First-principles data

[r2SCAN meta-GGA] amorphous oxide with a metal composition of In:Ga:Zn = 4:1:1, O atom (bonded to 3 In and 1 Zn; 3.87 Å from the defect) at interstitial H (charge -1; as H on metal; nearest metals In at 1.8 Å, In at 2.1 Å, Zn at 3.0 Å, In at 3.1 Å and In at 3.4 Å) (remark: such values missed their lab check; a learned potential made the glass; usually not the lowest form at this charge): quadrupole coupling C_Q of ¹⁷O = 2.57 MHz, field-gradient asymmetry η = 0.44
[r2SCAN+rVV10] CF4 adsorbed on fluorinated anatase TiO2(101), with 5.2 terminal F and 5.2 bridging F per nm², coverage 0.86 per nm², intact: shortest nonbonded distance from adsorbate F to surface Ti = 3.70 Å, largest change in C-F bond length on adsorption = 0.007 Å
[r2SCAN molecular dynamics] monoclinic-phase HfO2 (-111), bare prior to replacing O with 2 Br (0.8 per square nanometre), recoil ejection of HfBr2 from the surface, 18.18 eV recoil along the outward surface normal applied to HfBr2 as a unit, bridging ligands included, 5 Hf-O and 3 Br-Hf surface bonds, Hf 1.98 Å beneath the topmost atom, 1.31 nm² supercell, T = 0 K, single MD trajectory: angle of its flight from the normal (as the HfBr2O comes clear) = 46 degrees, kinetic energy of its lateral motion (as the HfBr2O comes clear) = 1.13 eV, kinetic energy of its rotation and vibration (as the HfBr2O comes clear) = 1.47 eV, kinetic energy of the slab (as the HfBr2O comes clear) = 2.16 eV, largest displacement in the slab (as the HfBr2O comes clear) = 1.06 Å
[r2SCAN+rVV10] bare W(110) surface, surface W atom (bonded to 10 W, and to Ti and Br of the adsorbate; level with the adsorbate-free surface's top heavy atom; one of 4 alike) beside reacted TiBr4 (split into Br2Ti (on W) and 2 × Br (on W)), at a coverage of 0.88/nm² (remark: other products may be lower): shortest bond length W-W = 2.70 Å, longest bond length W-W = 3.20 Å, bond length W-Ti (to the adsorbate) = 2.64 Å, bond length W-Br (to the adsorbate) = 2.74 Å
[ωB97M-V/C-PCM//B3LYP-D4] the aqueous cleavage of the Si-O bond of Si(OH)2F-OSi(OH)3 (a cluster model of SiO2) by acid hydrolysis with H3O⁺, no further explicit waters, etchant at 1 mol/L, associative path (remark: this method missed its lab check; with so few waters the separated reactants lie too high, so the etchant seems too reactive): Gibbs energy of the reactant complex relative to the separated reactants (25 °C) = -20.5 kJ/mol, Gibbs energy of the first transition state relative to the separated reactants (Si-O forms and H transfer, 25 °C) = 69.8 kJ/mol, Gibbs energy of the intermediate relative to the separated reactants (adduct, 25 °C) = 38.3 kJ/mol, Gibbs energy of the second transition state relative to the separated reactants (Si-O breaks and H transfer, 25 °C) = 53.1 kJ/mol, Gibbs energy of the product complex relative to the separated reactants (25 °C) = 24.4 kJ/mol
[PBEsol on rescaled r2SCAN geometries] Al3Os2 (space group I4/mmm), unsupported (110) film with a thickness of 0.44 nm, made, 2-atomic-layer film with current flowing along [1-1-1] at 300 K (remark: not checked against measurements): ballistic conductance per width = 2.60 G₀/nm, ballistic conductance per cross-sectional area = 0.458 ×10¹⁵ S/m², ratio to the bulk's ballistic conductance per area = 1.48, ratio to the bulk's conductivity (at the same constant relaxation time) = 1.10
[RPBE on r2SCAN+rVV10 geometries] shorted capacitor of wurtzite Al0.67Sc0.33N (0001) on Mo(110) and under Ru(0001), 8 cation planes thick, ordered alloy with zigzag chains of the rarer cation, bcc Mo and hcp Ru strained to fit the film, abrupt single-domain model (remark: not checked against measurements): difference between the polarities in the two interfaces' mean electron barrier (polarized up minus down) = -0.10 eV
[HSE06 (relaxed in HSE06) + transition-state theory with r2SCAN prefactors] interstitial H in amorphous In-Ga-Zn-O with an In:Ga:Zn atomic ratio of 1:1:2, number of atoms: 162, sample index: 3 (remark: a learned potential made the glass; the activation energy is too high, to judge by measurements): activation energy of the defect's diffusivity (charge +1, 100 to 400 °C) = 0.91 eV, log10 of the diffusivity's Arrhenius prefactor in cm²/s (charge +1, 100 to 400 °C) = -1.8
[PBEsol ΔSCF on r2SCAN+rVV10 geometries] bare m-ZrO2(-111) surface, C atom (in C3H5O2; bonded to 2 O and C) of reacted EtCOOH (split into C3H5O2 (on Zr) and H (on O)), at a coverage of 0.75/nm² (remark: not checked against measurements; other products may be lower; less sure, as electrons probably drifted into a level that the hole pulls down): core-level C 1s binding-energy shift (relative to C bonded to 2 O and C in gaseous EtCOOH) = -1.39 eV
[LAK on r2SCAN geometries] Ta-doped α-Ga2O3 (space group R-3c), 1.56% Ta on the Ga sublattice, 6.5×10²⁰ cm⁻³, neutral dopant array, unrelaxed cell (undoped r2SCAN lattice), site symmetry 1, SOC off (remark: the same calculation in HSE06 missed its lab check; another form is close in energy, and other methods may prefer it): calculated change in the band gap on doping (between the host-like band edges) = 0.043 eV
[r2SCAN+rVV10] individual Hf atom on the (211) surface of Mo (remark: this method missed its lab check on barriers; the program warned about an electronic state; the slab's magnetism may be an artefact): barrier for exchange with a surface atom = 1.568 eV
[r2SCAN+rVV10] (Li, Ta) co-doped layered hexagonal GaN with 8.33% Li and 8.33% Ta on the cation sites, layers held flat, 0 GPa, Ga40Li4Ta4N48 quasirandom supercell, single configuration: volume per cation site = 22.40 Å³, c/a ratio = 1.398
[r2SCAN meta-GGA] amorphous indium zinc oxide with an atomic In:Zn ratio of 1:3, O atom (bonded to 2 In and 2 Zn; 2.59 Å from the defect) at an O vacancy with one H 3.4 Å away (charge -1; as H on metal; the missing O was bonded to 4 Zn; the metals nearest to the vacant site are In at 1.8 Å, Zn at 1.9 Å, Zn at 1.9 Å, Zn at 2.7 Å and Zn at 3.1 Å) (remark: such values missed their lab check; a learned potential made the glass; it may ionize in a larger cell; metals trap two of the electrons, and in HSE06 such forms are almost never as stable as charge +1; the sign means little, as η is near 1): quadrupole coupling C_Q of ¹⁷O = -2.78 MHz, field-gradient asymmetry η = 0.90
[r2SCAN meta-GGA] amorphous oxide with a metal composition of In:Ga:Zn = 3:2:1, O atom (bonded to 3 In and 1 Ga; 3.56 Å from the defect) at interstitial H (charge +1; as a hydroxyl; nearest metals In at 2.6 Å, In at 2.7 Å, In at 2.7 Å, Ga at 2.8 Å and In at 3.0 Å) (remark: not checked against measurements; a learned potential made the glass; without the cell's charged background, about 0.2 eV higher per unit of positive charge; with the core hole its sign may differ): initial-state O 1s binding-energy shift (relative to its element's mean in the defect-free film) = 0.30 eV, initial-state O 1s binding-energy shift (relative to the same atom without the defect) = 0.05 eV
[r2SCAN on HSE06 geometries] alpha-aluminum(III) oxide (space group R-3c), substitutional rhodium on the aluminum site (RhAl), charge -2, spin 1, about C3 symmetry, nucleus: O with 3 Al at 1.76 to 1.88 Å and 1 Rh at 2.13 Å, 2.13 Å from the atom with the most spin, mean of 3 alike: quadrupole coupling eQVzz/h of ¹⁷O = 1.93 MHz, net spin on the atom (in its Voronoi cell) = 0.057 electrons
[RPBE//r2SCAN+rVV10] β-Si3N4(0001) with OH and NH coverages of 6.0 and 6.0 nm⁻², etch step (*N)SiF3 + HF(g) → *NH + SiF4(g) (HF breaking the last Si-N back bond, with a neighbouring group of the surface as the proton's relay; once the site has reacted with 2 HF), periodic slab with a lateral area of 1.50 nm² (remark: r2SCAN+rVV10 missed its lab check on barriers; a lower path may exist; the surface is metastable, as it has a lower form): activation barrier (from the adsorbed state) = 2.00 eV, transition-state energy (relative to the separated reactants) = 1.71 eV, reverse barrier (from the adsorbed products) = 2.57 eV
[HSE06 hybrid DFT] interstitial oxygen near the SiO2-on-Si0.5Ge0.5(001) interface, Si0.5Ge0.5 strained to Si, within amorphous SiO2, 2.4 Å off interface 1, attached to 2 Si in charge state q = 0, to 2 Si in charge state q = -2 (remark: one site in one model; one charge is only metastable; includes a wider rearrangement of the stack; the defect moves or rebonds away from this site; not converged with the cell's size; its depth differs with its charge; this method missed its lab check; includes rebonding): mass-weighted displacement ΔQ between the charge states (-1/-2) = 19.9 amu^½ Å
[LDA on r2SCAN+rVV10 geometries] shorted metal-ferroelectric-metal structure of Pca2_1 Hf0.5Zr0.5O2(001) with Ti-terminated TiN(111) as top and bottom electrodes, 8 cation planes thick, ordered alloy, rock-salt TiN strained to fit the film, abrupt single-domain model, polarization counted from cubic fluorite, with Y in place of all the outermost cations and 1/2 O removed for each outermost cation at its top interface, polarized away from the top interface (remark: not checked against measurements; the film became distorted at an interface): out-of-plane electric field in the film (negative if it opposes the polarization) = -7.5 MV/cm
[r2SCAN+rVV10] hydroxylated α-cristobalite SiO2(101) (single silanols, 4.9 OH/nm²), band of the bend of OH bonded to Hf and Si (one mode per cell) at the reacting site after the step Si-O-H* + HfCl4 → Si-O-HfCl3* + HCl (earlier: SiCl4 binds at O-H and loses Cl as HCl, then H2O replaces the grafted group's Cl with OH, releasing HCl (three times)), lateral cell size 1.6 nm² (remark: such values missed their lab check in r2SCAN+rVV10; the product may have lower forms): harmonic wavenumber = 1093 cm-1
[HSE06 hybrid DFT] interstitial Ga near the a-Al2O3/a-InGa3Zn2O8 interface, 1.3 Å into the amorphous InGa3Zn2O8 from interface 1, bonded to 4 O at charge +3, bonded to 1 Ga + 3 O at charge +1 (remark: one site in one model; shallow levels aren't counted; includes a wider rearrangement of the stack; the defect moves or rebonds away from this site): stable charge across the gap of amorphous InGa3Zn2O8 = 3 e
[PBEsol ΔSCF on HSE06 geometries] SiO2 on Si(001) under 1.5% biaxial compression, Si atom (bonded to 4 O at 1.59 to 1.64 Å; 4.6 Å from the defect's centre; 5.4 Å into the amorphous SiO2 from the other interface) at interstitial H (charge +1; 4.8 Å into the amorphous SiO2 from the interface) in a stack (remark: atoms' shifts narrowly missed their lab check; one small model of the interface; the frozen core made Si's shifts 12% too large in test molecules): core-level Si 2p binding-energy shift (relative to the same atom without the defect) = 0.64 eV, initial-state part of the Si 2p shift (relative to the same atom without the defect) = 0.67 eV, final-state (screening) part of the Si 2p shift (relative to the same atom without the defect) = -0.03 eV
[r2SCAN meta-GGA] amorphous oxide with a metal composition of In:Ga:Zn = 5:1:6, O atom (bonded to 2 In and 2 Zn; 2.38 Å from the defect) at interstitial H (charge -1; as H on metal; nearest metals Zn at 1.6 Å, Zn at 1.9 Å, In at 2.0 Å, Zn at 2.2 Å and In at 3.4 Å) (remark: such values missed their lab check; a learned potential made the glass; usually not the lowest form at this charge): quadrupole coupling C_Q of ¹⁷O = -2.76 MHz, field-gradient asymmetry η = 0.59
[r2SCAN molecular dynamics] initially adsorbate-free Cu(111) slab with O added at an areal density of 9.1 nm⁻², recoil ejection of Cu from the surface, Cu launched straight out along the surface normal, E_recoil = 7.825 eV, 6×Cu-Cu + 2×Cu-O bonds, 0.75 Å under the highest atom, A = 0.66 nm², T = 0 K, one run (remark: may be off, as the trajectory didn't conserve energy well): rise of the Cu (at 108.06 fs) = 3.52 Å, rise of the Cu (at 135.06 fs) = 4.04 Å, rise of the Cu (at 162.06 fs) = 4.52 Å
[HSE06 hybrid DFT] wurtzite GaN with Li on 16.7% of the cation sites and Ta on 16.7% of the cation sites, stress-free, one quasi-random Ga32Li8Ta8N48 cell (remark: not checked against measurements; functionals disagree widely): electromechanical coupling kt² = 2.6 %
[r2SCAN meta-GGA] interstitial O in amorphous In-Ga-Zn-O with an In:Ga:Zn atomic ratio of 3:1:1, averaged over sites, Fermi level at E_C, chemical potential from ½O2 (remark: a learned potential made the glass; not checked against measurements, and a related check on crystals missed): formation energy (charge -2) = -0.39 eV
[rev-vdW-DF2] Ni(CH2CHCH2)2 on Si-terminated NiSi2(111) with 5.2 preadsorbed CH2CHCH2 per nm², simulation cell of 1.15 nm² in the surface plane (remark: the surface itself rearranges; it may split as it lands; the layer has a lower arrangement that the search missed; the search may have missed a lower arrangement of the layer): net Bader charge on the adsorbate = 0.01 e, work function change on adsorption = -0.10 eV, highest harmonic wavenumber of the adsorbate = 3109 cm-1
[HSE06-D3(BJ)//r2SCAN+rVV10] H-terminated Ge(111) (one H per surface Ge atom), etch step (*Ge)GeH2(OH) + HCl(g) → *GeH + GeH2Cl(OH)(g) (HCl breaking the last Ge-Ge back bond), periodic slab with a lateral area of 1.25 nm² (remark: not checked against measurements): adsorption energy before reaction (negative if bound) = -0.42 eV, reaction energy (from the separated reactants to the separated products) = -0.04 eV, reaction energy (from the separated reactants to the adsorbed products, before desorption) = -0.36 eV, desorption energy of the gaseous product = 0.32 eV
[r2SCAN+rVV10] shorted metal-ferroelectric-metal structure of Pca2_1 Hf0.5Zr0.5O2(001) with O-terminated RuO2(100) as top and bottom electrodes, 8 cation planes thick, ordered alloy, rutile RuO2 strained to fit the film, abrupt single-domain model, polarization counted from cubic fluorite, with 1/2 H added for each outermost cation at its top interface, polarized away from the top interface (remark: the same calculation in HSE06 missed its lab check; sensitive to spin): electron barrier (interface that the polarization points away from) = 3.12 eV, electron barrier (interface that the polarization points toward) = 2.00 eV, hole barrier (interface that the polarization points away from) = 1.46 eV, hole barrier (interface that the polarization points toward) = 2.59 eV
[HISS] CaF2 (calcium difluoride) (space group Fm-3m), fluorine-site vacancy (VF), spin magnetic moments of 1 and 0 μB in charge states 0 and -1, respectively (remark: such values missed their lab check): vertical photoionization energy (electron release from charge -1) = 2.35 eV, vertical emission energy if radiative (hole capture at charge -1) = 8.24 eV
[RPBE//rev-vdW-DF2] the reaction PtO(CH2CHCH2)* → Pt(CH2CHCH2)* + O* on Pt(111) (remark: this method puts whole depositions too far uphill): reaction energy (each species adsorbed separately) = -0.50 eV
[HSE06 hybrid DFT] cubic yttrium sesquioxide, substitutional scandium on the yttrium site (ScY), ground-state structure at each charge state q (remark: the supercell may bias an open shell's anisotropy; not checked against measurements): lowest principal value of the elastic dipole (positive if it expands the crystal) (charge -1, Fermi level at the valence band top) = -6.1 eV, middle principal value of the elastic dipole (positive if it expands the crystal) (charge -1, Fermi level at the valence band top) = -4.2 eV, highest principal value of the elastic dipole (positive if it expands the crystal) (charge -1, Fermi level at the valence band top) = -1.9 eV
[optB88-vdW//rev-vdW-DF2] surface reaction HCOOH* → HCO* + OH* on Ir(211) precovered with 1.6 (Cp)/nm², simulation cell of 1.82 nm² in the surface plane (remark: the same calculation in rev-vdW-DF2 missed its lab check on clean surfaces' barriers): activation barrier from the adsorbed reactant = 0.42 eV, reverse activation barrier from the separately adsorbed products = 1.21 eV